Simulation summary

- IrN2 (P21/c), at 600 K: DFT-r2SCAN force from third-order IFCs as % of that from second-order IFCs at classical thermal displacements 12, four-phonon percentage of the total scattering rate of heat-carrying phonons 4, tunnelling contribution as a percentage of thermal conductivity 0.00
- Zn3SeS2 (Cc), at 300 K: DFT-r2SCAN force from third-order IFCs as % of that from second-order IFCs at classical thermal displacements 21, four-phonon percentage of the total scattering rate of heat-carrying phonons 14
- Nb<sub>4</sub>AlC<sub>3</sub> MAX phase, at 300 kelvin: DFT-r2SCAN force from third-order IFCs as % of that from second-order IFCs at classical thermal displacements 12, four-phonon percentage of the total scattering rate of heat-carrying phonons 17, tunnelling contribution as a percentage of thermal conductivity 0.00
- delafossite CuFeO<sub>2</sub>, at 300 kelvin: r²SCAN+U force from third-order IFCs as % of that from second-order IFCs at classical thermal displacements 19, four-phonon percentage of the total scattering rate of heat-carrying phonons 18, tunnelling contribution as a percentage of thermal conductivity 1
- double perovskite CuSr2TeO6, temperature: 300 K: DFT-r2SCAN force from third-order IFCs as % of that from second-order IFCs at classical thermal displacements 16, four-phonon percentage of the total scattering rate of heat-carrying phonons 14, tunnelling contribution as a percentage of thermal conductivity 14
- Mo3B2 (P4/mbm), at 600 K: DFT-r2SCAN force from third-order IFCs as % of that from second-order IFCs at classical thermal displacements 16, four-phonon percentage of the total scattering rate of heat-carrying phonons 13, tunnelling contribution as a percentage of thermal conductivity 1
- ordered Sn<sub>0.875</sub>Ge<sub>0.125</sub>O<sub>2</sub> (Immm), at 600 kelvin: DFT-r2SCAN force from third-order IFCs as % of that from second-order IFCs at classical thermal displacements 18, four-phonon percentage of the total scattering rate of heat-carrying phonons 7
- V(CO<sub>3</sub>)<sub>2</sub> (P2<sub>1</sub>/c), at 600 kelvin: r²SCAN+U force from third-order IFCs as % of that from second-order IFCs at classical thermal displacements 19, four-phonon percentage of the total scattering rate of heat-carrying phonons 40, tunnelling contribution as a percentage of thermal conductivity 35
- BaMgBiF (P4/nmm), at 300 K: r²SCAN+rVV10 force from third-order IFCs as % of that from second-order IFCs at classical thermal displacements 21, four-phonon percentage of the total scattering rate of heat-carrying phonons 8, tunnelling contribution as a percentage of thermal conductivity 3
- Rb3Sr2UO6 (C2/m), at 300 K: r²SCAN+U force from third-order IFCs as % of that from second-order IFCs at classical thermal displacements 18, four-phonon percentage of the total scattering rate of heat-carrying phonons 13, tunnelling contribution as a percentage of thermal conductivity 8
- MnCr<sub>2</sub>S<sub>4</sub> (C2/m), at 300 kelvin: DFT-r2SCAN force from third-order IFCs as % of that from second-order IFCs at classical thermal displacements 17, four-phonon percentage of the total scattering rate of heat-carrying phonons 7, tunnelling contribution as a percentage of thermal conductivity 3
- HfZrO4 (P21/c), at 300 K: DFT-r2SCAN force from third-order IFCs as % of that from second-order IFCs at classical thermal displacements 14, four-phonon percentage of the total scattering rate of heat-carrying phonons 6, tunnelling contribution as a percentage of thermal conductivity 3
- Al<sub>2</sub>Se<sub>2</sub>S (I4<sub>1</sub>md), at 300 kelvin: r²SCAN+rVV10 force from third-order IFCs as % of that from second-order IFCs at classical thermal displacements 17, four-phonon percentage of the total scattering rate of heat-carrying phonons 25, tunnelling contribution as a percentage of thermal conductivity 4
- AlF<sub>3</sub> (Im-3), at 600 kelvin: DFT-r2SCAN force from third-order IFCs as % of that from second-order IFCs at classical thermal displacements 19, four-phonon percentage of the total scattering rate of heat-carrying phonons 13, tunnelling contribution as a percentage of thermal conductivity 17
- Mg<sub>6</sub>NiMnO<sub>8</sub> (P4/mmm), at 600 kelvin: r²SCAN+U force from third-order IFCs as % of that from second-order IFCs at classical thermal displacements 19, four-phonon percentage of the total scattering rate of heat-carrying phonons 11
- MgFeSiO<sub>4</sub> (Pnma), at 600 kelvin: r²SCAN+U force from third-order IFCs as % of that from second-order IFCs at classical thermal displacements 20, four-phonon percentage of the total scattering rate of heat-carrying phonons 11, tunnelling contribution as a percentage of thermal conductivity 21
- spinel ZnCr<sub>2</sub>O<sub>4</sub>, at 300 kelvin: r²SCAN+U force from third-order IFCs as % of that from second-order IFCs at classical thermal displacements 15, four-phonon percentage of the total scattering rate of heat-carrying phonons 5, tunnelling contribution as a percentage of thermal conductivity 1
- LiUO2(BO3) (P21/c), at 300 K: DFT-r2SCAN force from third-order IFCs as % of that from second-order IFCs at classical thermal displacements 15, four-phonon percentage of the total scattering rate of heat-carrying phonons 16, tunnelling contribution as a percentage of thermal conductivity 9
- RbErO2 (R-3m), at 300 K: DFT-r2SCAN force from third-order IFCs as % of that from second-order IFCs at classical thermal displacements 18, four-phonon percentage of the total scattering rate of heat-carrying phonons 13, tunnelling contribution as a percentage of thermal conductivity 2
- NaNiIO<sub>6</sub> (P312), at 600 kelvin: DFT-r2SCAN force from third-order IFCs as % of that from second-order IFCs at classical thermal displacements 19, four-phonon percentage of the total scattering rate of heat-carrying phonons 18, tunnelling contribution as a percentage of thermal conductivity 5
- spinel ZnGa<sub>2</sub>O<sub>4</sub>, at 600 kelvin: DFT-r2SCAN force from third-order IFCs as % of that from second-order IFCs at classical thermal displacements 20, four-phonon percentage of the total scattering rate of heat-carrying phonons 9, tunnelling contribution as a percentage of thermal conductivity 7
- AgFeF<sub>5</sub> (C2/c), at 300 kelvin: r²SCAN+U force from third-order IFCs as % of that from second-order IFCs at classical thermal displacements 21, four-phonon percentage of the total scattering rate of heat-carrying phonons 23, tunnelling contribution as a percentage of thermal conductivity 28
- Sr<sub>3</sub>Al<sub>2</sub>MoO<sub>9</sub> (P-3m1), at 600 kelvin: DFT-r2SCAN force from third-order IFCs as % of that from second-order IFCs at classical thermal displacements 18, four-phonon percentage of the total scattering rate of heat-carrying phonons 13, tunnelling contribution as a percentage of thermal conductivity 24
- Sc<sub>2</sub>(TeO<sub>3</sub>)<sub>3</sub> (P6<sub>3</sub>/m), at 600 kelvin: DFT-r2SCAN force from third-order IFCs as % of that from second-order IFCs at classical thermal displacements 23, four-phonon percentage of the total scattering rate of heat-carrying phonons 27, tunnelling contribution as a percentage of thermal conductivity 41